Computed values

Formula  Case  Functional  Remark  Result
unsupported (001) nanosheet comprising 6 cationic layers of t-HfO2 (P42/nmc)  planes indexed using lattice constants 3.6, 3.6, 5.2 Å, after adsorption of 2 NH3 on each face of the 25 Å² cell  r2SCAN+rVV10  not checked against measurements; it may have no barrier to the lower form; only metastable  percentage change from bulk in the separation of cation layers 1 and 2 (labelled from the surface inwards, mean of upper and lower faces) 0.4 %; percentage change from bulk in the separation of cation layers 2 and 3 (labelled from the surface inwards, mean of upper and lower faces) 0.6 %; percentage change from bulk in the separation of cation layers 3 and 4 (labelled from the surface inwards, mean of upper and lower faces) 0.4 %
a free-standing (110) film of 8 cation layers cut from polar orthorhombic (Pca21) Hf0.5Zr0.5O2  polar axis c, Hf and Zr in alternate planes, with 3 × (O replaced by NH) on each face per 37 Å² cell  r2SCAN+rVV10  not checked against measurements  percentage change from bulk in the separation of cation layers 1 and 2 (labelled from the surface inwards, mean of upper and lower faces) -5.8 %; percentage change from bulk in the separation of cation layers 2 and 3 (labelled from the surface inwards, mean of upper and lower faces) -0.8 %; percentage change from bulk in the separation of cation layers 3 and 4 (labelled from the surface inwards, mean of upper and lower faces) 2.3 %; percentage change from bulk in the separation of cation layers 4 and 5 (labelled from the surface inwards, mean of upper and lower faces) -0.9 %
a free-standing (001) film of 8 cation layers cut from tetragonal (P42/nmc) ZrO2  indexed on a 3.6 × 3.6 × 5.2 Å cell, bare  r2SCAN+rVV10  this method missed its lab check  percentage change from bulk in the separation of cation layers 1 and 2 (labelled from the surface inwards, mean of upper and lower faces) 1.7 %; percentage change from bulk in the separation of cation layers 2 and 3 (labelled from the surface inwards, mean of upper and lower faces) 0.8 %; percentage change from bulk in the separation of cation layers 3 and 4 (labelled from the surface inwards, mean of upper and lower faces) 0.3 %; percentage change from bulk in the separation of cation layers 4 and 5 (labelled from the surface inwards, mean of upper and lower faces) 0.2 %